Computed values

Calculations on P_S (site 2 of 3) in Hf4MgS8 [C2/m, monoclinic] (1 in 16) with r2SCAN+SOC yield a density of states within about 0.4 eV of the Fermi level of 0.315 states/eV per atom.

Calculations on Nb13Ta3 [Amm2, orthorhombic] with GGA-PBEsol yield a density of states within about 0.4 eV of the Fermi level of 1.399 states/eV per atom.

Calculations on neutral V_Nb (site 2 of 3) in Nb5W2 [I4/mmm, tetragonal] (35-atom cell) with HSE yield a density of states within about 0.4 eV of the Fermi level of 0.871 states/eV per atom.

Calculations on Se_Te (site 1 of 2) in GaS3Te4Y8 [R-3m, rhombohedral] (1 in 8) with r2SCAN+SOC yield a density of states within about 0.4 eV of the Fermi level of 0.359 states/eV per atom.